Calculated properties

- Mn3Fe4Co [R-3m]: DFT-r2SCAN density 7.18 g/cm³, cohesive energy 3.99 eV/atom, states at Fermi level 0.75 per eV per atom